Relaxed structures from a DFT study of the reaction O-H* + WF6 → O-WF5* + HF (first ligand exchange) on hydroxylated wurtzite ZnO(10-10), with 3.0 terminal OH, 3.0 bridging OH and 3.0 H2O per nm²

They can include metastable forms and reference structures, such as a clean host or a free molecule. Learned potentials proposed many of the starting structures, and made any amorphous part.

A slab (F5H31O80WZn64), relaxed in r2SCAN+rVV10 with the first 88 atoms held:
181
Lattice="12.9027 0 0 0 10.3924 0 0 0 30" pbc="T T F"
H 1.854 4.167 6.003
H 8.318 4.17 6.008
H 1.847 9.373 6
H 8.319 9.37 6.008
H 6.069 4.037 6.57
H 12.515 4.037 6.569
H 6.075 9.238 6.571
H 12.517 9.236 6.568
O 1.286 4.003 6.761
O 5.088 4.026 6.765
O 7.744 4.007 6.762
O 11.533 4.026 6.764
O 1.282 9.206 6.76
O 5.092 9.226 6.764
O 7.747 9.205 6.763
O 11.533 9.224 6.76
H 4.942 3.122 7.176
H 11.389 3.121 7.174
H 4.946 8.321 7.171
H 11.388 8.32 7.169
H 1.544 2.453 7.562
H 7.999 2.456 7.565
H 1.546 7.647 7.561
H 8.002 7.651 7.565
O 4.84 1.925 8.349
O 11.291 1.925 8.347
Zn 1.596 5.087 8.326
Zn 8.048 5.091 8.327
O 4.841 7.121 8.347
O 11.292 7.121 8.347
Zn 1.595 10.286 8.326
Zn 8.048 10.287 8.33
Zn 4.858 0.016 8.387
Zn 11.307 0.016 8.384
O 1.598 1.899 8.387
O 8.049 1.902 8.389
Zn 4.857 5.212 8.388
Zn 11.308 5.212 8.388
O 1.599 7.095 8.386
O 8.051 7.097 8.39
Zn 3.285 2.573 9.286
Zn 6.37 2.577 9.334
Zn 9.738 2.574 9.289
Zn 12.822 2.575 9.333
O 3.223 4.545 9.29
O 9.675 4.546 9.292
Zn 3.287 7.769 9.285
Zn 6.372 7.772 9.333
Zn 9.739 7.77 9.288
Zn 12.823 7.772 9.332
O 3.223 9.742 9.289
O 9.676 9.742 9.292
O 0.008 4.541 9.365
O 6.46 4.542 9.366
O 0.007 9.737 9.365
O 6.46 9.737 9.367
O 3.217 1.942 11.145
O 9.669 1.943 11.146
O 3.217 7.139 11.144
O 9.669 7.139 11.147
O 0 1.941 11.18
O 6.451 1.942 11.181
Zn 0.002 5.164 11.217
Zn 3.221 5.161 11.169
Zn 6.453 5.164 11.218
Zn 9.673 5.161 11.171
O 0 7.138 11.18
O 6.451 7.138 11.181
Zn 0.001 10.359 11.217
Zn 3.221 10.357 11.169
Zn 6.452 10.36 11.218
Zn 9.673 10.357 11.171
Zn 1.617 2.58 12.08
Zn 4.825 2.575 12.082
Zn 8.068 2.58 12.08
Zn 11.278 2.576 12.082
O 1.624 4.546 12.136
O 4.824 4.545 12.131
O 8.075 4.546 12.136
O 11.277 4.545 12.132
Zn 1.617 7.776 12.079
Zn 4.826 7.771 12.081
Zn 8.068 7.777 12.08
Zn 11.279 7.772 12.082
O 1.623 9.742 12.136
O 4.824 9.74 12.131
O 8.075 9.743 12.136
O 11.276 9.74 12.132
O 11.283 7.149 13.948
O 8.049 7.157 13.949
O 1.603 1.963 13.952
O 4.839 1.961 13.957
O 8.047 1.965 13.951
O 11.288 1.962 13.954
Zn 1.612 5.195 13.988
Zn 4.839 5.182 13.985
Zn 8.058 5.189 13.991
Zn 11.285 5.178 13.984
O 1.611 7.165 13.964
O 4.841 7.154 13.959
Zn 1.616 10.384 13.991
Zn 4.841 10.38 13.984
Zn 8.063 10.389 13.987
Zn 11.285 10.383 13.982
Zn 3.219 2.593 14.876
Zn 6.448 2.576 14.92
Zn 9.664 2.582 14.883
Zn 12.898 2.579 14.904
O 0.005 4.557 14.918
O 3.219 4.57 14.926
O 6.449 4.553 14.924
O 9.67 4.554 14.907
Zn 3.235 7.773 14.898
Zn 6.453 7.781 14.915
Zn 9.664 7.778 14.883
Zn 12.884 7.781 14.885
O 3.226 9.744 14.908
O 0 9.754 14.913
O 6.457 9.758 14.919
O 9.671 9.75 14.902
Zn 3.327 0.017 16.749
O 3.216 1.98 16.724
O 9.651 1.953 16.725
O 9.663 7.152 16.725
Zn 12.812 0.002 16.771
O 6.447 1.972 16.798
O 12.882 1.971 16.779
Zn 3.31 5.175 16.781
Zn 6.394 5.185 16.779
Zn 9.746 5.189 16.758
Zn 12.805 5.175 16.772
O 3.237 7.144 16.778
O 12.872 7.144 16.759
O 6.445 7.155 16.778
Zn 6.406 10.391 16.78
Zn 9.745 10.381 16.754
Zn 1.598 7.755 17.6
O 1.618 9.737 17.627
Zn 4.82 2.617 17.729
Zn 11.252 2.62 17.711
O 1.606 4.502 17.704
O 8.066 4.51 17.695
O 11.279 4.528 17.735
Zn 4.841 7.85 17.749
Zn 11.26 7.826 17.728
O 4.855 9.745 17.71
O 8.073 9.698 17.695
O 11.283 9.728 17.718
Zn 1.604 2.461 17.754
Zn 8.072 2.51 17.779
O 4.844 4.537 17.757
Zn 8.066 7.691 17.762
H 8.123 5.084 18.512
H 1.674 10.241 18.484
H 8.123 10.255 18.519
H 1.588 4.921 18.579
H 11.2 0.534 18.942
H 4.934 5.653 18.868
H 11.183 5.74 18.943
H 4.732 0.531 18.95
O 1.931 1.405 19.312
O 4.571 1.438 19.336
O 8.382 1.403 19.321
O 11.037 1.442 19.327
O 5.044 6.572 19.298
O 8.384 6.591 19.309
O 11.026 6.646 19.331
O 1.519 6.933 19.405
H 3.588 1.432 19.537
H 10.055 1.441 19.522
H 10.044 6.648 19.529
H 7.774 6.719 20.041
F 3.123 8.848 20.028
H 1.346 1.482 20.07
H 7.83 1.558 20.092
H 4.469 6.625 20.077
F 0.512 9.099 20.496
W 1.8 7.822 20.918
F 3.221 6.684 21.435
F 0.657 6.833 21.969
F 2.226 8.912 22.399

A slab (F5H31O80WZn64), relaxed in r2SCAN+rVV10 with the first 88 atoms held:
181
Lattice="12.9027 0 0 0 10.3924 0 0 0 30" pbc="T T F"
H 1.854 4.167 6.003
H 8.318 4.17 6.008
H 1.847 9.373 6
H 8.319 9.37 6.009
H 6.069 4.037 6.57
H 12.515 4.037 6.569
H 6.075 9.238 6.571
H 12.516 9.236 6.568
O 1.286 4.004 6.761
O 5.088 4.026 6.765
O 7.744 4.007 6.762
O 11.533 4.026 6.764
O 1.282 9.206 6.76
O 5.092 9.226 6.764
O 7.748 9.205 6.763
O 11.533 9.224 6.76
H 4.942 3.122 7.176
H 11.389 3.121 7.174
H 4.946 8.321 7.171
H 11.388 8.32 7.169
H 1.544 2.453 7.562
H 7.999 2.456 7.565
H 1.546 7.647 7.561
H 8.002 7.651 7.565
O 4.84 1.925 8.349
O 11.291 1.925 8.347
Zn 1.596 5.087 8.326
Zn 8.048 5.091 8.327
O 4.842 7.121 8.347
O 11.292 7.121 8.347
Zn 1.596 10.286 8.326
Zn 8.048 10.287 8.33
Zn 4.858 0.016 8.388
Zn 11.308 0.016 8.384
O 1.598 1.9 8.387
O 8.049 1.902 8.39
Zn 4.858 5.212 8.388
Zn 11.308 5.212 8.388
O 1.599 7.095 8.386
O 8.051 7.097 8.39
Zn 3.285 2.573 9.286
Zn 6.37 2.577 9.334
Zn 9.738 2.574 9.288
Zn 12.822 2.575 9.333
O 3.223 4.545 9.29
O 9.675 4.546 9.292
Zn 3.287 7.769 9.285
Zn 6.372 7.772 9.333
Zn 9.739 7.77 9.288
Zn 12.823 7.772 9.332
O 3.223 9.742 9.289
O 9.676 9.742 9.292
O 0.008 4.541 9.365
O 6.46 4.542 9.366
O 0.007 9.737 9.365
O 6.46 9.737 9.367
O 3.217 1.942 11.145
O 9.669 1.943 11.146
O 3.217 7.139 11.144
O 9.669 7.139 11.147
O 0 1.941 11.18
O 6.451 1.942 11.182
Zn 0.002 5.164 11.217
Zn 3.221 5.161 11.169
Zn 6.453 5.164 11.218
Zn 9.673 5.161 11.171
O 0 7.138 11.18
O 6.451 7.138 11.181
Zn 0.001 10.359 11.217
Zn 3.221 10.357 11.169
Zn 6.452 10.36 11.218
Zn 9.673 10.357 11.171
Zn 1.617 2.58 12.08
Zn 4.825 2.576 12.082
Zn 8.068 2.58 12.08
Zn 11.278 2.576 12.082
O 1.624 4.546 12.136
O 4.824 4.545 12.131
O 8.075 4.546 12.136
O 11.277 4.545 12.132
Zn 1.617 7.776 12.079
Zn 4.826 7.771 12.081
Zn 8.068 7.777 12.08
Zn 11.279 7.772 12.082
O 1.624 9.742 12.136
O 4.824 9.74 12.131
O 8.075 9.743 12.136
O 11.276 9.74 12.132
O 1.604 7.144 13.935
O 4.838 7.151 13.95
Zn 1.614 0.007 13.983
Zn 8.061 0.003 13.985
O 1.585 1.974 13.957
O 4.834 1.958 13.955
O 8.066 1.974 13.963
O 11.289 1.969 13.961
Zn 1.593 5.176 13.996
Zn 4.834 5.18 13.981
Zn 8.071 5.181 13.991
Zn 11.29 5.183 13.988
O 8.068 7.151 13.954
O 11.292 7.156 13.962
Zn 4.832 10.379 13.983
Zn 11.296 10.389 13.98
Zn 3.21 2.576 14.888
Zn 6.446 2.574 14.906
Zn 9.68 2.59 14.913
Zn 12.889 2.564 14.949
O 3.218 4.549 14.893
O 6.455 4.552 14.912
O 9.681 4.571 14.946
Zn 0.015 7.797 14.885
Zn 3.209 7.782 14.865
Zn 6.451 7.77 14.883
Zn 9.676 7.785 14.888
O 6.451 9.744 14.902
O 0.009 9.771 14.918
O 3.216 9.753 14.906
O 9.675 9.751 14.884
O 12.887 4.546 14.952
Zn 9.767 0.003 16.727
O 3.185 1.962 16.734
Zn 3.295 5.184 16.736
O 0.056 7.143 16.728
O 3.213 7.145 16.704
Zn 3.28 0 16.76
Zn 12.855 0.003 16.787
O 6.426 1.959 16.776
O 9.708 1.972 16.761
O 12.874 1.982 16.833
Zn 6.367 5.155 16.77
Zn 9.69 5.205 16.789
Zn 12.858 5.189 16.796
O 6.454 7.124 16.755
O 9.647 7.17 16.77
Zn 6.366 10.386 16.759
Zn 4.809 7.828 17.626
O 8.073 9.741 17.618
Zn 4.8 2.617 17.705
O 8.025 4.411 17.66
O 1.632 4.52 17.678
O 4.824 4.534 17.734
Zn 8.043 7.771 17.687
Zn 11.322 7.777 17.658
O 1.614 9.693 17.704
O 4.829 9.725 17.709
O 11.294 9.671 17.651
Zn 8.074 2.403 17.775
Zn 1.6 2.518 17.817
O 11.252 4.597 17.806
Zn 1.63 7.68 17.792
Zn 11.275 2.567 17.87
H 8.222 4.759 18.547
H 1.722 5.058 18.511
H 1.667 10.251 18.529
H 8.094 10.295 18.471
H 4.793 5.708 18.835
H 11.158 0.322 18.87
H 4.738 0.539 18.931
F 9.488 5.907 19.209
O 11.813 6.694 19.237
O 8.29 1.248 19.291
O 11.053 1.205 19.338
O 1.945 1.392 19.333
O 4.578 1.442 19.325
O 2.101 6.611 19.319
O 4.721 6.619 19.279
H 3.59 1.441 19.517
H 3.74 6.66 19.528
H 10.1 1.261 19.585
F 12.56 3.697 19.575
O 7.436 7.432 19.609
F 10.069 3.614 19.799
H 6.523 7.112 19.751
W 11.284 5.138 19.86
H 8.061 6.806 20.01
H 7.725 1.407 20.052
H 1.387 1.584 20.093
H 1.517 6.661 20.083
F 12.617 5.329 21.179
F 10.284 5.511 21.394

A slab (F5H31O80WZn64), relaxed in r2SCAN+rVV10 with the first 88 atoms held:
181
Lattice="12.9027 0 0 0 10.3924 0 0 0 30" pbc="T T F"
H 1.854 4.167 6.003
H 8.318 4.17 6.008
H 1.847 9.373 6
H 8.319 9.37 6.009
H 6.069 4.037 6.57
H 12.515 4.037 6.569
H 6.075 9.238 6.571
H 12.516 9.236 6.568
O 1.286 4.004 6.761
O 5.088 4.026 6.765
O 7.744 4.007 6.762
O 11.533 4.026 6.764
O 1.282 9.206 6.76
O 5.092 9.226 6.764
O 7.748 9.205 6.763
O 11.533 9.224 6.76
H 4.942 3.122 7.176
H 11.389 3.121 7.174
H 4.946 8.321 7.171
H 11.388 8.32 7.169
H 1.544 2.453 7.562
H 7.999 2.456 7.565
H 1.546 7.647 7.561
H 8.002 7.651 7.565
O 4.84 1.925 8.349
O 11.291 1.925 8.347
Zn 1.596 5.087 8.326
Zn 8.048 5.091 8.327
O 4.842 7.121 8.347
O 11.292 7.121 8.347
Zn 1.596 10.286 8.326
Zn 8.048 10.287 8.33
Zn 4.858 0.016 8.388
Zn 11.308 0.016 8.384
O 1.598 1.9 8.387
O 8.049 1.902 8.39
Zn 4.858 5.212 8.388
Zn 11.308 5.212 8.388
O 1.599 7.095 8.386
O 8.051 7.097 8.39
Zn 3.285 2.573 9.286
Zn 6.37 2.577 9.334
Zn 9.738 2.574 9.288
Zn 12.822 2.575 9.333
O 3.223 4.545 9.29
O 9.675 4.546 9.292
Zn 3.287 7.769 9.285
Zn 6.372 7.772 9.333
Zn 9.739 7.77 9.288
Zn 12.823 7.772 9.332
O 3.223 9.742 9.289
O 9.676 9.742 9.292
O 0.008 4.541 9.365
O 6.46 4.542 9.366
O 0.007 9.737 9.365
O 6.46 9.737 9.367
O 3.217 1.942 11.145
O 9.669 1.943 11.146
O 3.217 7.139 11.144
O 9.669 7.139 11.147
O 0 1.941 11.18
O 6.451 1.942 11.182
Zn 0.002 5.164 11.217
Zn 3.221 5.161 11.169
Zn 6.453 5.164 11.218
Zn 9.673 5.161 11.171
O 0 7.138 11.18
O 6.451 7.138 11.181
Zn 0.001 10.359 11.217
Zn 3.221 10.357 11.169
Zn 6.452 10.36 11.218
Zn 9.673 10.357 11.171
Zn 1.617 2.58 12.08
Zn 4.825 2.576 12.082
Zn 8.068 2.58 12.08
Zn 11.278 2.576 12.082
O 1.624 4.546 12.136
O 4.824 4.545 12.131
O 8.075 4.546 12.136
O 11.277 4.545 12.132
Zn 1.617 7.776 12.079
Zn 4.826 7.771 12.081
Zn 8.068 7.777 12.08
Zn 11.279 7.772 12.082
O 1.624 9.742 12.136
O 4.824 9.74 12.131
O 8.075 9.743 12.136
O 11.276 9.74 12.132
O 8.061 7.152 13.946
Zn 8.081 0 13.984
O 1.591 1.967 13.952
O 4.837 1.962 13.959
O 8.057 1.969 13.952
O 11.294 1.958 13.957
Zn 1.597 5.183 13.989
Zn 4.834 5.198 13.977
Zn 8.069 5.187 13.986
Zn 11.292 5.179 13.992
O 1.598 7.151 13.951
O 4.837 7.167 13.963
O 11.293 7.151 13.955
Zn 1.594 10.389 13.986
Zn 4.834 10.378 13.985
Zn 11.296 10.376 13.989
Zn 3.206 2.583 14.868
Zn 6.454 2.571 14.899
Zn 9.677 2.583 14.891
Zn 12.894 2.576 14.934
O 0.002 4.553 14.935
O 3.23 4.56 14.913
O 6.442 4.552 14.92
O 9.668 4.556 14.916
Zn 3.201 7.787 14.878
Zn 6.467 7.8 14.879
Zn 9.676 7.771 14.896
Zn 12.898 7.766 14.928
O 0.003 9.747 14.93
O 9.677 9.745 14.906
O 3.21 9.756 14.894
O 6.464 9.771 14.906
Zn 3.264 0.001 16.743
O 9.654 1.945 16.729
O 3.19 1.978 16.723
Zn 3.162 5.217 16.734
Zn 6.483 5.221 16.733
O 3.201 7.158 16.741
O 6.475 7.16 16.749
O 9.651 7.151 16.74
Zn 6.42 0.002 16.77
O 12.896 1.936 16.798
O 6.456 1.993 16.791
Zn 9.764 5.192 16.772
Zn 12.833 5.181 16.813
O 0.005 7.153 16.789
Zn 9.761 10.372 16.76
Zn 12.837 10.358 16.801
Zn 4.829 7.868 17.563
O 4.838 9.767 17.645
Zn 4.807 2.487 17.687
Zn 11.266 2.608 17.716
O 1.613 4.491 17.708
O 4.831 4.51 17.703
O 8.056 4.508 17.713
O 11.282 4.511 17.731
Zn 11.281 7.798 17.729
O 1.625 9.691 17.713
O 8.073 9.705 17.689
O 11.287 9.71 17.733
Zn 1.59 2.518 17.794
Zn 8.09 2.507 17.792
Zn 8.07 7.718 17.805
Zn 1.609 7.707 17.85
H 8.118 5.099 18.527
H 1.602 5.156 18.537
H 1.689 10.243 18.539
H 8.111 10.258 18.52
H 4.823 4.975 18.558
H 11.184 0.512 18.924
H 4.746 0.524 19.018
H 11.208 5.751 19.011
O 1.52 6.409 19.226
O 1.956 1.408 19.32
O 8.368 1.385 19.32
O 11.032 1.418 19.323
O 8.35 6.549 19.304
O 4.892 6.892 19.315
O 4.561 1.439 19.36
O 10.991 6.657 19.35
H 3.563 1.426 19.529
H 10.054 1.423 19.53
H 10.001 6.623 19.501
H 1.429 1.547 20.112
H 7.801 1.502 20.088
H 1.909 6.549 20.093
H 7.84 6.699 20.107
F 6.209 8.958 20.232
F 3.539 8.916 20.275
W 4.9 7.763 20.865
F 3.621 6.66 21.646
F 6.265 6.713 21.587
F 4.916 8.799 22.442

A slab (F5H31O80WZn64), relaxed in r2SCAN+rVV10 with the first 88 atoms held:
181
Lattice="12.9027 0 0 0 10.3924 0 0 0 30" pbc="T T F"
H 1.854 4.167 6.003
H 8.318 4.17 6.008
H 1.847 9.373 6
H 8.319 9.37 6.009
H 6.069 4.037 6.57
H 12.515 4.037 6.569
H 6.075 9.238 6.571
H 12.516 9.236 6.568
O 1.286 4.004 6.761
O 5.088 4.026 6.765
O 7.744 4.007 6.762
O 11.533 4.026 6.764
O 1.282 9.206 6.76
O 5.092 9.226 6.764
O 7.748 9.205 6.763
O 11.533 9.224 6.76
H 4.942 3.122 7.176
H 11.389 3.121 7.174
H 4.946 8.321 7.171
H 11.388 8.32 7.169
H 1.544 2.453 7.562
H 7.999 2.456 7.565
H 1.546 7.647 7.561
H 8.002 7.651 7.565
O 4.84 1.925 8.349
O 11.291 1.925 8.347
Zn 1.596 5.087 8.326
Zn 8.048 5.091 8.327
O 4.842 7.121 8.347
O 11.292 7.121 8.347
Zn 1.596 10.286 8.326
Zn 8.048 10.287 8.33
Zn 4.858 0.016 8.388
Zn 11.308 0.016 8.384
O 1.598 1.9 8.387
O 8.049 1.902 8.39
Zn 4.858 5.212 8.388
Zn 11.308 5.212 8.388
O 1.599 7.095 8.386
O 8.051 7.097 8.39
Zn 3.285 2.573 9.286
Zn 6.37 2.577 9.334
Zn 9.738 2.574 9.288
Zn 12.822 2.575 9.333
O 3.223 4.545 9.29
O 9.675 4.546 9.292
Zn 3.287 7.769 9.285
Zn 6.372 7.772 9.333
Zn 9.739 7.77 9.288
Zn 12.823 7.772 9.332
O 3.223 9.742 9.289
O 9.676 9.742 9.292
O 0.008 4.541 9.365
O 6.46 4.542 9.366
O 0.007 9.737 9.365
O 6.46 9.737 9.367
O 3.217 1.942 11.145
O 9.669 1.943 11.146
O 3.217 7.139 11.144
O 9.669 7.139 11.147
O 0 1.941 11.18
O 6.451 1.942 11.182
Zn 0.002 5.164 11.217
Zn 3.221 5.161 11.169
Zn 6.453 5.164 11.218
Zn 9.673 5.161 11.171
O 0 7.138 11.18
O 6.451 7.138 11.181
Zn 0.001 10.359 11.217
Zn 3.221 10.357 11.169
Zn 6.452 10.36 11.218
Zn 9.673 10.357 11.171
Zn 1.617 2.58 12.08
Zn 4.825 2.576 12.082
Zn 8.068 2.58 12.08
Zn 11.278 2.576 12.082
O 1.624 4.546 12.136
O 4.824 4.545 12.131
O 8.075 4.546 12.136
O 11.277 4.545 12.132
Zn 1.617 7.776 12.079
Zn 4.826 7.771 12.081
Zn 8.068 7.777 12.08
Zn 11.279 7.772 12.082
O 1.624 9.742 12.136
O 4.824 9.74 12.131
O 8.075 9.743 12.136
O 11.276 9.74 12.132
O 8.061 7.152 13.945
Zn 8.081 0 13.984
O 1.591 1.967 13.952
O 4.837 1.962 13.959
O 8.057 1.969 13.952
O 11.293 1.958 13.957
Zn 1.597 5.183 13.989
Zn 4.834 5.198 13.976
Zn 8.07 5.187 13.986
Zn 11.292 5.179 13.992
O 1.598 7.151 13.951
O 4.837 7.167 13.963
O 11.293 7.152 13.955
Zn 1.594 10.389 13.986
Zn 4.834 10.379 13.985
Zn 11.296 10.376 13.989
Zn 3.206 2.583 14.868
Zn 6.454 2.572 14.899
Zn 9.677 2.583 14.891
Zn 12.894 2.576 14.934
O 0.001 4.553 14.935
O 3.231 4.56 14.913
O 6.442 4.552 14.92
O 9.668 4.556 14.916
Zn 3.201 7.788 14.878
Zn 6.467 7.8 14.879
Zn 9.676 7.771 14.896
Zn 12.898 7.766 14.928
O 0.003 9.747 14.93
O 9.677 9.745 14.906
O 3.21 9.756 14.895
O 6.464 9.771 14.907
Zn 3.264 0.001 16.743
O 9.654 1.946 16.729
O 3.19 1.978 16.723
Zn 3.161 5.217 16.734
Zn 6.483 5.221 16.733
O 3.201 7.158 16.742
O 6.475 7.161 16.748
O 9.651 7.151 16.739
Zn 6.42 0.003 16.771
O 12.896 1.936 16.798
O 6.456 1.994 16.791
Zn 9.765 5.191 16.772
Zn 12.833 5.181 16.813
O 0.004 7.153 16.789
Zn 9.761 10.373 16.759
Zn 12.838 10.358 16.8
Zn 4.829 7.869 17.561
O 4.838 9.768 17.646
Zn 4.807 2.488 17.687
Zn 11.266 2.608 17.716
O 1.613 4.492 17.707
O 4.831 4.511 17.704
O 8.056 4.509 17.713
O 11.282 4.511 17.731
Zn 11.28 7.799 17.727
O 1.625 9.69 17.713
O 8.073 9.705 17.69
O 11.286 9.711 17.732
Zn 1.59 2.519 17.794
Zn 8.091 2.508 17.793
Zn 8.07 7.718 17.804
Zn 1.608 7.706 17.851
H 8.118 5.101 18.527
H 1.6 5.161 18.536
H 1.689 10.243 18.539
H 8.111 10.257 18.521
H 4.823 4.975 18.559
H 11.184 0.513 18.925
H 4.746 0.526 19.018
H 11.214 5.755 19.016
O 1.514 6.408 19.226
O 1.956 1.409 19.32
O 8.368 1.387 19.322
O 11.032 1.419 19.324
O 8.351 6.55 19.304
O 4.894 6.898 19.314
O 4.561 1.44 19.36
O 10.992 6.661 19.351
H 3.562 1.427 19.53
H 10.054 1.424 19.53
H 10.002 6.625 19.5
H 1.429 1.549 20.112
H 7.8 1.504 20.089
H 1.938 6.536 20.078
H 7.841 6.701 20.107
F 6.209 8.962 20.247
F 3.544 8.922 20.28
W 4.9 7.763 20.867
F 3.614 6.654 21.631
F 6.262 6.708 21.587
F 4.907 8.779 22.457
